Within r2SCAN meta-GGA, the (110) surface plane of Ti4MnIn2Ga (Pmmm) is found to have a surface energy per unit area of 1.5 J/m^2.
Within r2SCAN+U, the (001) surface plane of SrGdMnGaO6 (P2_1) is found to have a surface energy per unit area of 1.3 J/m^2.
Within r2SCAN meta-GGA, the (301) surface of CaIrO3 (Pnma) is found to have a surface energy per unit area of 1.5 J/m^2.
The (100) surface plane of GaAl2V3O12 (I-4) was studied in r2SCAN meta-GGA, where its surface energy per unit area equals 0.8 J/m^2.
The (001) surface plane of TaPtCu (Imm2) was studied in r2SCAN meta-GGA, where its surface energy per unit area equals 2.5 J/m^2.
Within r2SCAN meta-GGA, the (01-12) surface plane of Na2MgMn2P2F2 (P-3m1) (remark: perhaps lowered by a distortion) is found to have a surface energy per unit area of 0.7 J/m^2.
Within r2SCAN+U, the (310) surface plane of TiV2O4 (Fd-3m) is found to have a surface energy per unit area of 1.7 J/m^2.
The (20-21) surface of LiHoGe (P-62m) was studied in r2SCAN meta-GGA, where its surface energy per unit area equals 1.2 J/m^2.
The (101) surface plane of Cu3ZnTe4 (Cm) was studied in r2SCAN+rVV10, where its surface energy per unit area equals 0.5 J/m^2.
The (10-11) surface plane of LaPtIn (P-62m) was studied in r2SCAN meta-GGA, where its surface energy per unit area equals 1.1 J/m^2.
The (112) surface of HgGeSb2 (I-42d) was studied in r2SCAN+rVV10, where its surface energy per unit area equals 0.5 J/m^2.
Within r2SCAN+U, the (001) surface plane of Ni3Fe2CrO7F (Imma) (remark: may be polar) is found to have a surface energy per unit area of 1.6 J/m^2.
The (110) surface plane of BaMn2N2 (I4/mmm) was studied in r2SCAN meta-GGA, where its surface energy per unit area equals 1.2 J/m^2.
The (210) surface of D03 Ta3W (Fm-3m) was studied in r2SCAN meta-GGA, where its surface energy per unit area equals 3.0 J/m^2.
Within r2SCAN+rVV10, the (130) surface plane of BiGaCl6 (Cm) is found to have a surface energy per unit area of 0.2 J/m^2.
Within r2SCAN meta-GGA, the (10-11) surface plane of TiCrAs (P-62m) is found to have a surface energy per unit area of 1.6 J/m^2.
Within DFT (PBEsol), the (010) surface plane of FeSi2P3 (Imm2) is found to have a surface energy per unit area of 0.7 J/m^2.
The (112) surface plane of indium vanadate (InVO4) (Pnc2) was studied in r2SCAN meta-GGA (remark: may be polar), where its surface energy per unit area equals 1.1 J/m^2.
The (120) surface of InAlN2 (Pna21) was studied in r2SCAN meta-GGA, where its surface energy per unit area equals 1.9 J/m^2.
The (3-1-21) surface plane of Co3NiAlSi3 (R3) (treated as non-magnetic) was studied in r2SCAN meta-GGA, where its surface energy per unit area equals 2.3 J/m^2.
The (110) surface plane of MnAl3N4 (Pm) was studied in r2SCAN meta-GGA, where its surface energy per unit area equals 2.1 J/m^2.
Within r2SCAN meta-GGA, the (20-21) surface of V2Cr2GaAl (P3m1) is found to have a surface energy per unit area of 2.2 J/m^2.
The (01-12) surface plane of Mn2FeRuO6 (R3) was studied in r2SCAN+U (remark: may be polar), where its surface energy per unit area equals 1.3 J/m^2.
The (113) surface of Ni4PdPt (Amm2) was studied in r2SCAN meta-GGA, where its surface energy per unit area equals 1.8 J/m^2.
The (110) surface of TaNb4Fe4As4 (I4/m) was studied in r2SCAN meta-GGA, where its surface energy per unit area equals 1.6 J/m^2.
Within r2SCAN meta-GGA, the (110) surface plane of Ti2VMn (Fm-3m) is found to have a surface energy per unit area of 2.0 J/m^2.
Within r2SCAN meta-GGA, the (10-11) surface plane of transjordanite (dinickel phosphide) (treated as non-magnetic) is found to have a surface energy per unit area of 1.2 J/m^2.
The (100) surface of Cr3Ni2C (P4132) was studied in r2SCAN meta-GGA, where its surface energy per unit area equals 2.3 J/m^2.
Within r2SCAN meta-GGA, the (10-15) surface plane of Li3GeS2 (P-3m1) (remark: may be polar) is found to have a surface energy per unit area of 0.5 J/m^2.
Within r2SCAN meta-GGA, the (331) surface plane of TiFeCoSi (F-43m) is found to have a surface energy per unit area of 2.5 J/m^2.
Within r2SCAN meta-GGA, the (101) surface plane of CuBeTiPN4 (I-4) is found to have a surface energy per unit area of 1.9 J/m^2.
Within r2SCAN+rVV10, the (0001) surface plane of Ra2Ba4Au3Sb3 (P-3m1) is found to have a surface energy per unit area of 0.6 J/m^2.